Computed values

## Zn₂CdHgS₃Se (Pm), (001) plane strained biaxially by +1.2%
Stillinger-Weber (force field) results
lowest ω_opt(Γ) (< 0 if imaginary): 65.71 cm⁻¹